Calculated properties

PbS (Cmcm) was studied in optB86b-vdW, where its density equals 7.67 g cm⁻³ and its energy above the convex hull of competing phases equals 35 meV/atom. Measurements on PbS (cubic, Fm-3m) find a density of 7.5 g/cm³.